Computed values

3R-CCl2Lu2, at 2 GPa by rev-vdW-DF2 -> volume 19.2 Å³/atom
Eu2NiHg10 [I4/mmm] by PBE+U -> lattice constant a 4.552 Å, lattice constant c 33.32 Å
orthorhombic La2Mn4Sn4Y [Immm], at 2 GPa by PBEsol (remark: not the ground state) -> density of states within about 0.4 eV of the Fermi level 1.012 states/eV per atom, spin polarisation near the Fermi level -34.37 %, largest spin moment on one atom 3.133 μB
monoclinic GeSSeSn [P21/m], +2% biaxial strain in the (001) plane, other dimensions held by B3LYP -> calculated smallest direct gap 2.334 eV